DFT results

Ca5Ga6O14 (space group Cmc21, orthorhombic) was studied in r²SCAN shifted to the HSE06 gap, where its refractive index at long wavelengths equals 1.75, its electronic permittivity equals 3.08, its refractive index at 589 nm equals 1.78, its birefringence at long wavelengths equals 0.025, its birefringence at 589 nm equals 0.026 and its Abbe number equals 43.